DFT results

- Ti<sub>2</sub>Pd<sub>2</sub>Ag (P4/mbm), (100) slab, slab thickness = 7.4 Å: r²SCAN+D3(BJ)-ATM density of states within about 0.2 eV of the Fermi level 1.238 states/eV per atom
- Co<sub>3</sub>Zn (P-6m2), (11-20) slab, slab thickness = 6.3 Å: HSE12s (remark: doubtful: the cells may be in different spin or electronic states, so their differences needn't come from the stated change) density of states within about 0.2 eV of the Fermi level 0.186 states/eV per atom, spin polarisation near the Fermi level 54.87 %, largest spin moment on one atom 2.340 μB